Calculated properties

Calculations on interstitial H diffusion along the Σ3 (112)[1-10] symmetric tilt boundary of CsCl-type RuAl with DFT (PBEsol) (remark: not checked against measurements) yield a segregation energy of the defect from the RuAl lattice interior (negative = trapped at the boundary) of -0.35 eV. Calculations on diffusion of the Ru self-interstitial along the coincidence interface of RuAl(110) with O-terminated α-quartz SiO2(0001) (surface cell ratio 10:6, misorientation 0°, ε1 = 1.1% and ε2 = -1% in SiO2) with DFT (PBEsol) (remark: the same calculation in r2SCAN missed its lab check; an idealized interface; the defect's lowest form includes an antisite, and might come apart; not relaxed in its magnetic state; the interface was relaxed in a higher electronic state) yield a segregation energy of the defect from the RuAl lattice interior (negative = trapped at the boundary) of -4.69 eV.